Computed values

DFT-HSE06 run on perovskite F3KMg [Pm-3m], wavelength: 165 finished: n(165 nm, HSE06) = 1.48, birefringence at 165 nm from the HSE06 band structure = 0.000